DFT results

We ran TASK on C on O's site with added H near the interface of amorphous Al2O3 on β-Ga2O3(-201) (0.8 Å on the β-Ga2O3 side of interface 1) (remark: one site in one model; shallow levels aren't counted; the passivant doesn't stay bonded at the defect; the defect moves or rebonds away from this site; includes a wider rearrangement of the stack) and found that its lowest-formation-energy charge state, E_F at VBM of β-Ga2O3 is 7 e and its stable charge state at E_F = CBM of β-Ga2O3 is -1 e.